Simulation summary

HgP₂ in P6₃/mmc, no. 194
functional: r2SCAN+rVV10
remark: the crystal is unstable
energy release (−ΔE) on reactive uptake of O₂: 6.10 eV per molecule

ScTi₄Mn₂ in I4/mmm, no. 139
functional: PBEsol
remark: the magnetic order is undecided
largest site-resolved magnetic moment: 0.58 Bohr magnetons
saturation magnetization: 0.00 T
unsigned degree of spin polarisation at EF: 0.00 %
energy advantage of parallel spin alignment over the best alternative arrangement: -1 meV per magnetic atom

SrHf₂CoP₄ in P6̄m2, no. 187
functional: r2SCAN
largest site-resolved magnetic moment: 1.40 Bohr magnetons
saturation magnetization: 0.00 T
unsigned degree of spin polarisation at EF: 0.00 %
energy advantage of parallel spin alignment over the best alternative arrangement: -5 meV per magnetic atom

Ag₄TeO₅ in I4/m, no. 87
functional: r2SCANh
calculated lowest direct bandgap: 0.92 eV
ρ: 7.71 g/cm³
energy relative to competing phases: 19 meV per atom

Mg₃(BO₃)(CO₃)(OH) in C2, no. 5
functional: HSE06
calculated lowest direct bandgap: 6.85 eV
ρ: 2.84 g/cm³
energy relative to competing phases: 57 meV per atom

RhOSe in P1̄, no. 2
functional: r2SCAN+rVV10
calculated energy band gap: 0.00 eV

C26H26O2N10S14 in P-1
functional: HSE06+D3
atomic volume: 12.2 A^3/atom

BiNbO₄ (bismuth orthoniobate) in P2₁/c, no. 14
functional: r2SCAN+rVV10
enthalpy of formation: -2.34 eV/atom

AuSn₂SiAs₃ in Pc, no. 7
functional: r2SCAN+rVV10
atomic volume: 23.1 A^3/atom

AuIrO4 in R-3m
functional: r2SCAN+rVV10
enthalpy of formation: -0.50 eV/atom

ScAlSe₃ in C2/m, no. 12
functional: r2SCAN+rVV10
atomic volume: 25.1 A^3/atom

HfSbSiSe6 in P21/c, no spin
functional: r2SCAN+rVV10
ρ: 5.64 g/cm³
atomization energy per atom: 4.13 eV/atom
Fermi-level density of states: 0.156 per eV per atom